Simulation summary

interstitial O at the Σ3 (111)[11̄0] symmetric tilt grain boundary in RhAl with the CsCl structure, most stable interstitial site, one solute atom per 0.61 nm²; r²SCAN (remark: not checked against measurements); segregation energy relative to an interstitial site in bulk RhAl (negative = favourable) -1.14 eV